DFT results

At the revTPSS level, Cd2Mg2TeSe3 in C2, No. 5 (remark: doubtful: it includes the strain energy of another functional's geometry) shows a mixing enthalpy with respect to I-42d MgCdTe2 and I-42d MgCdSe2 of 7.891 meV per atom.